{"formula": "NaSnN", "sg": "P63mc", "xc": "r2SCAN+rVV10", "heat of formation [eV/atom]": -0.26}
{"formula": "Na₂NiPd₂Se₄", "sg": "Fmmm, No. 69", "xc": "PBE0", "mean atomic volume [Å³ per atom]": 22.7}
{"formula": "Ni4GaAlSn2", "sg": "Pmmm", "xc": "BLYP", "average DOS within approximately ±0.2 eV of the Fermi level [states/eV per atom]": 0.294}
{"formula": "AlGa₃P₂As₂", "sg": "P3m1, No. 156", "case": "under 4 GPa pressure", "xc": "SevenNet-l3i5 (machine-learned potential)", "mean atomic volume [Å³ per atom]": 21.0}